{"compound": "ferroelectric orthorhombic hafnium oxide", "system": "silicon-silicon pair (Si_{Hf}–Si_{Hf}), charge +1, spin 1/2, about C1 symmetry, nucleus: Hf with 7 O at 2.09 to 2.26 Å, 3.71 Å from the atom with the most spin", "method": "PBEsol on HSE06 geometries", "remark": "a lower, rearranged state exists; the electron may be partly the host's own; the isotropic part lacks core polarization", "A_iso(¹⁷⁷Hf) [MHz]": -4.69, "dipolar ¹⁷⁷Hf hyperfine coupling constant T (A∥ = a_iso + 2T) [MHz]": 0.20}